CaCu2Sn2 (C2/m); DFT-PBEsol; Debye temperature from elastic wave velocities: 263.1 K
BaGeF4 (Amm2); DFT-PBEsol; Debye temperature from elastic wave velocities: 225.9 K
SrCaMgBiSb (Cmc21); DFT-PBEsol; Debye temperature from elastic wave velocities: 226.0 K
MgPbSSe (C2/m); DFT-PBEsol; Debye temperature from elastic wave velocities: 260.9 K
NaMgBO$_{3}$ (P$\bar{1}$); DFT-PBEsol; Debye temperature from elastic wave velocities: 587.6 K
Ta$_{2}$Nb$_{4}$CN$_{2}$ (C2); DFT-PBEsol; Debye temperature from elastic wave velocities: 521.6 K
NbNiCu$_{2}$ (P4mm); DFT-PBEsol; Debye temperature from elastic wave velocities: 354.8 K
In$_{3}$Ga$_{3}$PAs$_{5}$ (Pmm2); PET-OMAD-S (machine-learned potential); Debye temperature from elastic wave velocities: 268.0 K